First-principles data

crystal & space group & functional & remark & result \\
\hline
Al$_4$In$_2$N$_3$As$_3$ & #156 & MACE-MPA-0 (machine-learned potential) & - & elastic stiffness constant C$_{44}$ 36.71 GPa; polycrystalline Poisson's ratio ν (Hill average) 0.344; empirical-model Hv 4.902 GPa; longitudinal wave velocity of the polycrystalline aggregate 5.468 km/s; polycrystalline shear wave velocity 2.663 km/s; Debye temperature from elastic constants 338.2 K \\
Ti2AgCuAl2 & P-6m2 & MACE-MPA-0 (machine-learned potential) & - & elastic stiffness constant C$_{44}$ 50.39 GPa; polycrystalline Poisson's ratio ν (Hill average) 0.269; longitudinal wave velocity of the polycrystalline aggregate 5.657 km/s; polycrystalline shear wave velocity 3.180 km/s; Debye temperature from elastic constants 420.6 K \\
PtRhRu$_4$ & #187 & PET-MAD-S 1.6 (machine-learned potential) & - & elastic stiffness constant C$_{44}$ 103.1 GPa; polycrystalline Poisson's ratio ν (Hill average) 0.301; longitudinal wave velocity of the polycrystalline aggregate 5.613 km/s; polycrystalline shear wave velocity 2.993 km/s; Debye temperature from elastic constants 414.5 K \\
Zr$_2$HfGeC$_4$ & #156 & PET-OMAD-S (machine-learned potential) & - & elastic stiffness constant C$_{44}$ 32.32 GPa; polycrystalline Poisson's ratio ν (Hill average) 0.371; longitudinal wave velocity of the polycrystalline aggregate 5.542 km/s; polycrystalline shear wave velocity 2.509 km/s; Debye temperature from elastic constants 341.2 K \\
RhCsF$_6$ & #148 & SevenNet-0 (machine-learned potential) & - & elastic stiffness constant C$_{44}$ 4.12 GPa; polycrystalline Poisson's ratio ν (Hill average) 0.303; longitudinal wave velocity of the polycrystalline aggregate 2.216 km/s; polycrystalline shear wave velocity 1.177 km/s; Debye temperature from elastic constants 147.3 K \\
AlZn$_2$Cd$_4$ & #139 & MACE-MPA-0 (machine-learned potential) & doubtful: it relaxed to a cell whose proportions differ from the given one's by over 8% & elastic stiffness constant C$_{44}$ 5.83 GPa; polycrystalline Poisson's ratio ν (Hill average) 0.438; longitudinal wave velocity of the polycrystalline aggregate 2.723 km/s; polycrystalline shear wave velocity 0.904 km/s; Debye temperature from elastic constants 110.2 K \\
Zr4C2SbS & P-6m2 & SevenNet-0 (machine-learned potential) & - & elastic stiffness constant C$_{44}$ 61.35 GPa; polycrystalline Poisson's ratio ν (Hill average) 0.315; longitudinal wave velocity of the polycrystalline aggregate 5.518 km/s; polycrystalline shear wave velocity 2.866 km/s; Debye temperature from elastic constants 371.3 K \\
IrV$_2$C & #166 & PET-OMat-S (machine-learned potential) & - & elastic stiffness constant C$_{44}$ 123.3 GPa; polycrystalline Poisson's ratio ν (Hill average) 0.267; longitudinal wave velocity of the polycrystalline aggregate 6.447 km/s; polycrystalline shear wave velocity 3.635 km/s; Debye temperature from elastic constants 531.2 K \\
AlIn$_2$Sc & #119 & SevenNet-0 (machine-learned potential) & - & elastic stiffness constant C$_{44}$ 11.03 GPa; polycrystalline Poisson's ratio ν (Hill average) 0.414; longitudinal wave velocity of the polycrystalline aggregate 3.830 km/s; polycrystalline shear wave velocity 1.467 km/s; Debye temperature from elastic constants 177.8 K \\
GaBiAg$_2$Te$_4$ & #82 & DFT-LDA & - & elastic stiffness constant C$_{44}$ -6.12 GPa \\
Ga$_4$P$_2$AsSb & #82 & PET-OMAD-S (machine-learned potential) & - & elastic stiffness constant C$_{44}$ 54.46 GPa; polycrystalline Poisson's ratio ν (Hill average) 0.242; empirical-model Hv 6.203 GPa; longitudinal wave velocity of the polycrystalline aggregate 4.942 km/s; polycrystalline shear wave velocity 2.881 km/s; Debye temperature from elastic constants 336.8 K \\
HgZn7S6Te2 & P3m1 & DFT (PBEsol) & - & elastic stiffness constant C$_{44}$ 22.77 GPa; polycrystalline Poisson's ratio ν (Hill average) 0.320; longitudinal wave velocity of the polycrystalline aggregate 4.394 km/s; polycrystalline shear wave velocity 2.259 km/s; Debye temperature from elastic constants 268.8 K \\
LaCaAsTe & #160 & PET-OMAD-S (machine-learned potential) & - & elastic stiffness constant C$_{44}$ 34.56 GPa; polycrystalline Poisson's ratio ν (Hill average) 0.268; longitudinal wave velocity of the polycrystalline aggregate 3.750 km/s; polycrystalline shear wave velocity 2.111 km/s; Debye temperature from elastic constants 224.7 K \\
Sn$_3$Ti$_2$S$_7$Se$_3$ & #156 & rVV10 & - & elastic stiffness constant C$_{44}$ 9.28 GPa; polycrystalline Poisson's ratio ν (Hill average) 0.268 \\
PtIr & #166 & PET-OMAD-S (machine-learned potential) & - & elastic stiffness constant C$_{44}$ 137.0 GPa; polycrystalline Poisson's ratio ν (Hill average) 0.284; longitudinal wave velocity of the polycrystalline aggregate 4.707 km/s; polycrystalline shear wave velocity 2.583 km/s; Debye temperature from elastic constants 351.4 K \\
PbBeN$_2$ & #122 & MACE-MPA-0 (machine-learned potential) & - & elastic stiffness constant C$_{44}$ 95.09 GPa; polycrystalline Poisson's ratio ν (Hill average) 0.304; longitudinal wave velocity of the polycrystalline aggregate 5.440 km/s; polycrystalline shear wave velocity 2.888 km/s; Debye temperature from elastic constants 419.6 K \\
Co$_3$MoTi$_4$ & #123 & EAM (force field) & - & elastic stiffness constant C$_{44}$ 86.82 GPa; polycrystalline Poisson's ratio ν (Hill average) 0.343; longitudinal wave velocity of the polycrystalline aggregate 5.546 km/s; polycrystalline shear wave velocity 2.712 km/s; Debye temperature from elastic constants 368.6 K \\
ZrHf2W & P4/mmm & PET-OMat-S (machine-learned potential) & - & elastic stiffness constant C$_{44}$ 27.09 GPa; polycrystalline Poisson's ratio ν (Hill average) 0.369; longitudinal wave velocity of the polycrystalline aggregate 3.334 km/s; polycrystalline shear wave velocity 1.521 km/s; Debye temperature from elastic constants 185.4 K \\
InAlO3 & P63/mmc & PET-OMAD-S (machine-learned potential) & - & elastic stiffness constant C$_{44}$ 111.7 GPa; polycrystalline Poisson's ratio ν (Hill average) 0.296; longitudinal wave velocity of the polycrystalline aggregate 7.367 km/s; polycrystalline shear wave velocity 3.965 km/s; Debye temperature from elastic constants 593.7 K \\
Bi$_3$GaMn$_2$ & #115 & PET-OMat-S (machine-learned potential) & - & elastic stiffness constant C$_{44}$ 1.79 GPa; polycrystalline Poisson's ratio ν (Hill average) 0.438; longitudinal wave velocity of the polycrystalline aggregate 2.670 km/s; polycrystalline shear wave velocity 0.890 km/s; Debye temperature from elastic constants 106.3 K \\
W$_2$VHf & #216 & DFT (PBEsol) & - & elastic stiffness constant C$_{44}$ 66.15 GPa; unscreened plasma energy averaged over polarisation directions 7.491 eV; (ρλ)_avg over directions 5.042 10⁻¹⁶ Ω m²; polycrystalline Poisson's ratio ν (Hill average) 0.351; longitudinal wave velocity of the polycrystalline aggregate 4.548 km/s; polycrystalline shear wave velocity 2.181 km/s \\
PdLaMgSi$_2$ & #119 & MACE-MPA-0 (machine-learned potential) & - & elastic stiffness constant C$_{44}$ 64.43 GPa; polycrystalline Poisson's ratio ν (Hill average) 0.255; longitudinal wave velocity of the polycrystalline aggregate 5.506 km/s; polycrystalline shear wave velocity 3.156 km/s; Debye temperature from elastic constants 388.1 K \\
SrLiP & #129 & PET-MAD-S 1.6 (machine-learned potential) & - & elastic stiffness constant C$_{44}$ 29.40 GPa; polycrystalline Poisson's ratio ν (Hill average) 0.238; longitudinal wave velocity of the polycrystalline aggregate 5.141 km/s; polycrystalline shear wave velocity 3.016 km/s; Debye temperature from elastic constants 356.5 K \\
InTi$_2$HfC & #123 & PET-OMat-S (machine-learned potential) & - & elastic stiffness constant C$_{44}$ 63.69 GPa; polycrystalline Poisson's ratio ν (Hill average) 0.261; longitudinal wave velocity of the polycrystalline aggregate 5.543 km/s; polycrystalline shear wave velocity 3.154 km/s; Debye temperature from elastic constants 411.1 K \\
AlGaInP$_3$ & #156 & MACE-MPA-0 (machine-learned potential) & - & elastic stiffness constant C$_{44}$ 32.21 GPa; polycrystalline Poisson's ratio ν (Hill average) 0.296; empirical-model Hv 5.755 GPa; longitudinal wave velocity of the polycrystalline aggregate 5.952 km/s; polycrystalline shear wave velocity 3.205 km/s; Debye temperature from elastic constants 376.2 K \\
GeSb2Se4 & R-3m & DFT-LDA & - & elastic stiffness constant C$_{44}$ 40.02 GPa; polycrystalline Poisson's ratio ν (Hill average) 0.225 \\
SrC$_6$ & #166 & PET-OMat-S (machine-learned potential) & - & elastic stiffness constant C$_{44}$ 58.48 GPa; polycrystalline Poisson's ratio ν (Hill average) 0.194 \\
Zn$_2$HgCd$_5$S$_8$ & #156 & Stillinger-Weber (force field) & - & elastic stiffness constant C$_{44}$ 32.76 GPa; polycrystalline Poisson's ratio ν (Hill average) 0.277; longitudinal wave velocity of the polycrystalline aggregate 4.893 km/s; polycrystalline shear wave velocity 2.718 km/s; Debye temperature from elastic constants 314.9 K \\
HfSn2SiO8 & I-4m2 & PET-OMat-S (machine-learned potential) & - & elastic stiffness constant C$_{44}$ 34.67 GPa; polycrystalline Poisson's ratio ν (Hill average) 0.355; longitudinal wave velocity of the polycrystalline aggregate 6.160 km/s; polycrystalline shear wave velocity 2.923 km/s; Debye temperature from elastic constants 424.2 K \\
GaIn$_2$AsSb$_2$ & #119 & PET-MAD-S 1.6 (machine-learned potential) & - & elastic stiffness constant C$_{44}$ 33.24 GPa; polycrystalline Poisson's ratio ν (Hill average) 0.283; empirical-model Hv 3.676 GPa; longitudinal wave velocity of the polycrystalline aggregate 3.802 km/s; polycrystalline shear wave velocity 2.091 km/s; Debye temperature from elastic constants 221.6 K \\
HfBa$_2$Se$_4$ & #139 & SevenNet-l3i5 (machine-learned potential) & - & elastic stiffness constant C$_{44}$ 11.55 GPa; polycrystalline Poisson's ratio ν (Hill average) 0.330; longitudinal wave velocity of the polycrystalline aggregate 3.564 km/s; polycrystalline shear wave velocity 1.794 km/s; Debye temperature from elastic constants 189.2 K \\
Bi$_2$Be$_2$LiNa & #164 & r2SCAN meta-GGA & doubtful: the cell is unstable against strain in DFT & elastic stiffness constant C$_{44}$ 6.23 GPa; polycrystalline Poisson's ratio ν (Hill average) 0.296 \\